RaAgSF [P4/nmm, tetragonal] | HSE06 | average volume per atom: 22.5 Å3/atom
Ta3Cu2 [I4/mmm], W substituting for Ta (14-fold site), 16.7% W | LDA | density of electronic states g(E) within roughly 0.4 eV on either side of the Fermi level: 0.536 states/eV per atom
W3Si5Ge [C2] | optB88-vdW | formation enthalpy: -0.04 eV/atom
PdNi5Se8 [I-4m2, tetragonal], neutral interstitial Se, vs. pure elements, 28 atoms/cell | SevenNet-0 (machine-learned potential) | E_f: 1.99 eV
ScCuSnS3(110) slab [Cmc2_1, orthorhombic], 3.6 Å thick | TM (remark: doubtful: it includes the strain energy of another functional's geometry) | γ_surf: 0.62 J/m^2
Y2Pt6Si(100) slab [C2/m, monoclinic], 9.3 Å thick | r²SCAN | average nearest-neighbor distance: 2.519 Å | vertical distance between the film's topmost and bottommost nuclei: 7.338 Å | minimum interatomic distance: 2.373 Å
ordered Pt3Ge1.5Si0.5 [C2/m, monoclinic], Pt-site Pd (next to 3 Ge, 5 Pt and 2 Si), 1 out of 18 | HSE06 (remark: doubtful: it includes the strain energy of another functional's geometry) | energy of substitution: -0.12 eV
Zr2Pt2AlBi(110) slab [I-42d, tetragonal], 8.9 Å thick | PBEsol | work function Φ: 3.96 eV
ordered Zr0.5Ti0.5N [C2, monoclinic], Ti-site W (site 2 of 3), 1 out of 8 | PBEsol | unit-cell parameter a: 10.78 Å | lattice constant b: 6.236 Å | c lattice constant: 5.373 Å | average distance from the dopant site to its 6 nearest neighbors: 2.172 Å | atomic volume change ΔΩ/Ω0: 0.209 %
Ti3VTe8 [R-3m, rhombohedral], neutral N interstitial defect, simulation box of 24 atoms | r²SCAN | density of electronic states g(E) within roughly 0.4 eV on either side of the Fermi level: 0.431 states/eV per atom | spin polarisation in the vicinity of the Fermi level: 30.65 % | net spin magnetic moment per cell: 2.569 μB | largest atomic spin magnetic moment: 1.812 μB
MgLa2YO [P4/mmm, tetragonal], O-site F, 1 out of 6 | HISS | density of electronic states g(E) within roughly 0.4 eV on either side of the Fermi level: 0.700 states/eV per atom
Al2V2O7 [C2/c, monoclinic] | r²SCAN | magnetic moment: 0.18 μ_B/atom
HgB2C8N8 [P-3m1] | HSE12+SOC (remark: doubtful) | hole eff. mass (directional harmonic avg.): 3.022 m₀
Ti5Co3Al2(110) slab [P4/mmm, tetragonal], 8.1 Å thick | vdW-DF-C09 | magnetic moment: 0.08 μ_B/atom
SnTe2 (tin ditelluride) [P-3m1, trigonal], (0001) facet, 22.8 Å thick | LDA | work function Φ: 5.18 eV
InGa3Se3S [Pm, monoclinic], 2D slab, 1L | r2SCAN+D3(BJ) | calculated smallest direct gap: 2.433 eV